Task: estimate the HSE06 result for N on Si's site near the interface of pseudomorphic Si0.75Ge0.25 on Si(001) (7.9 Å deep in Si0.75Ge0.25 from interface 1, site coordinated by 1 Ge and 3 Si) (remark: one site in one model; this method missed its lab check).
Answer: ε(+1/0) − E_VBM, Si0.75Ge0.25 0.16 eV, (+1/0) charge transition level below the CBM of Si0.75Ge0.25 0.75 eV, energy of the +1/0 charge transition level above the valence-band maximum of silicon 0.42 eV, Ec − E(+1/0), Si 0.71 eV, ε(0/-1) − E_VBM, Si0.75Ge0.25 0.58 eV and (0/-1) charge transition level below the CBM of Si0.75Ge0.25 0.34 eV

Q: What does TASK give for a Ge dangling bond (backed by two Si and one Ge) with N in place of the Ge near the interface of SiO2 on relaxed Si0.75Ge0.25(001) (in the Si0.75Ge0.25, 0.9 Å away from interface 1) (remark: one site in one model; one charge is only metastable; the same calculation in HSE06 missed its lab check)?
A: The ε(0/-1) − E_VBM, Si0.75Ge0.25 is 1.13 eV, the ε(0/-2) − E_VBM, Si0.75Ge0.25 is 1.11 eV and the ε(-1/-2) − E_VBM, Si0.75Ge0.25 is 1.10 eV.

Q: What does TASK give for H-decorated S_Si near the interface of a HfO2/SiO2 stack on Si0.75Ge0.25(001) strained to the Si lattice (interface 1 (upper (001) face of Si0.75Ge0.25 under SiO2), 2.5 Å into Si0.75Ge0.25) (remark: one site in one model; the same calculation in HSE06 missed its lab check)?
A: The ε(+1/0) − E_VBM, Si0.75Ge0.25 is 0.51 eV.